When the Mg6S3Te2Se (10-10) surface [No. 157] (film thickness 12.8 Å) is calculated with PBE, the calculated electronic band gap is 2.55 eV.

We ran PBE on the Ca4Sb2Se (11-20) surface [No. 187] (film thickness 7.4 Å) and found that its calculated electronic band gap is 0.78 eV.